{"formula": "LaO2", "sg": "C2/m", "case": "(010) surface, 8.2 Å film", "xc": "HSE06", "calculated band gap [eV]": 3.77}
{"formula": "Al1 Mg1 Zr1 (10-10)", "sg": "P-62m", "case": "13.6 Å thick layer", "xc": "HSE06", "remark": "doubtful: it includes the strain energy of another functional's geometry", "surface energy [J/m^2]": 1.59}
{"formula": "Ti5Fe4Rh", "sg": "P4/mmm", "case": "(110) surface, 6.2 Å film", "xc": "PBEsol", "mean nearest-neighbour (NN) spacing [Å]": 2.476, "slab thickness between the outermost nuclei [Å]": 4.315, "minimum atomic pair distance r_min [Å]": 2.381}
{"formula": "La1 Ni1 Si2", "case": "slab model of the (11-20) surface, about 8 Å thick, orientation given in the ordered crystal's axes, with cerium in place of the outermost lanthanum", "xc": "PBEsol", "near-Fermi-level density of states (DOS, window half-width ≈ 0.2 eV) [states/eV per atom]": 1.410, "spin polarization near EF [%]": 68.60, "largest local spin magnetic moment μ_spin [μ_B]": 0.735}
{"formula": "AuBe5-type UPt5", "case": "Au atom occupying a Pt lattice site (6-fold site), Au doping level: 5%", "xc": "LDA", "near-Fermi-level density of states (DOS, window half-width ≈ 0.4 eV) [states/eV per atom]": 1.422, "spin polarization near EF [%]": 42.18, "total magnetic moment per cell [μ_B]": 2.423, "largest local spin magnetic moment μ_spin [μ_B]": 0.743}
{"formula": "Cr3Al4", "sg": "I4/mmm", "xc": "r2SCAN", "total magnetic moment per atom [μ_B/atom]": 0.29}
{"formula": "nevskite (bismuth monoselenide)", "case": "Ag atom occupying a Bi lattice site (site 2 of 3), site fraction 1/18", "xc": "r2SCAN+D3(BJ)", "remark": "doubtful", "substitution energy [eV]": 0.82}
{"formula": "Ba1 Pb4 S3 Te2", "sg": "Imm2", "xc": "MS1", "electron band mass [mₑ]": 0.22}
{"formula": "Co4 Ge6 Zr1", "sg": "I-42m", "xc": "SevenNet-l3i5 (machine-learned potential)", "B0 [GPa]": 121}
{"formula": "Cu1 La3", "sg": "Pnma", "case": "Sr atom occupying a La lattice site (15-fold site), site fraction 1/24", "xc": "PBEsol", "substitution energy [eV]": 0.35}
{"formula": "RbO3 (rubidium ozonide)", "sg": "P21/c", "case": "(001)-oriented surface, 7.4 Å thick layer", "xc": "HSE06", "calculated lowest direct bandgap [eV]": 1.387}
{"formula": "Ge2 S5 Se5 Sn3", "sg": "P1", "xc": "LDA", "calculated max. energy gap near EF [eV]": 0.245, "calculated gap between the highest occupied and lowest unoccupied levels [eV]": 0.245}
{"formula": "Al6 Co1 Rh3 Ru2", "sg": "I4/mmm", "case": "neutral Ru on the Al site (next to 4 Rh and 4 Ru), calculated in a cell of 24 atoms", "xc": "HSE06", "near-Fermi-level density of states (DOS, window half-width ≈ 0.4 eV) [states/eV per atom]": 0.208, "spin polarization near EF [%]": 1.30, "largest local spin magnetic moment μ_spin [μ_B]": 1.690}
{"formula": "Mg5 Zn1", "sg": "Pmmm", "xc": "PBEsol", "near-Fermi-level density of states (DOS, window half-width ≈ 0.4 eV) [states/eV per atom]": 0.392}
{"formula": "Ta3W2Mo2", "sg": "P-1", "xc": "rev-vdW-DF2", "remark": "doubtful: it includes the strain energy of another functional's geometry", "ΔEf [eV per atom]": -0.09}
{"formula": "Sr4As2ClBr", "sg": "P2/m", "xc": "PET-OMAD-S (machine-learned potential)", "Hill-averaged shear modulus GH [GPa]": 18.00, "Hill-averaged Young's modulus [GPa]": 45.11, "highest phonon frequency at q = 0 for the cell used in the calculation [cm-1]": 173.6, "Poisson's ratio from the Hill-averaged bulk and shear moduli": 0.253, "speed of sound (longitudinal, polycrystalline) [km/s]": 3.641, "transverse acoustic velocity vT in polycrystalline form [km/s]": 2.093}
{"formula": "Au1 Hf2 Si2", "sg": "P4/mbm", "xc": "r2SCAN", "volume [Å^3/atom]": 16.8}
{"formula": "C6 Si5 Sn1", "sg": "Pmm2", "case": "neutral C vacancy defect (site 1 of 4), calculated in a cell of 72 atoms", "xc": "HSE06", "calculated max. energy gap near EF [eV]": 1.061, "largest local spin magnetic moment μ_spin [μ_B]": 0.026}
{"formula": "BaCrO4 (barium chromate)", "sg": "Cmcm", "xc": "PBEsol", "electron band mass [mₑ]": 1.48}
{"formula": "β-MoGe2", "sg": "I4/mmm", "case": "Sn substituting for Ge, 1 in 18", "xc": "r2SCAN", "substitution energy [eV]": 0.80}
{"formula": "Ag1 Al1 Pt1 Ru1", "sg": "F-43m", "xc": "r2SCAN", "unit-cell edge length a [Å]": 6.190}
{"formula": "In3 Mg3 Ni1 Rh2 (10-10)", "sg": "P-62m", "case": "19.6 Å thick layer", "xc": "HSE06", "near-Fermi-level density of states (DOS, window half-width ≈ 0.2 eV) [states/eV per atom]": 0.335}
{"formula": "Hf1 Se8 Ta1 Zr2", "sg": "C2/m", "case": "neutral Zr self-interstitial, calculated in a cell of 24 atoms", "xc": "r2SCAN+D3(BJ)", "near-Fermi-level density of states (DOS, window half-width ≈ 0.4 eV) [states/eV per atom]": 0.341}
{"formula": "CsTlTe", "sg": "P3m1", "case": "(11-20) surface, 9.9 Å film", "xc": "r2SCAN", "ionization potential [eV]": 3.78}